Computed values

[rVV10] C6H12Se2 (P-1, No. 2), pressure: 2 GPa: average electron effective mass = 2.24 m₀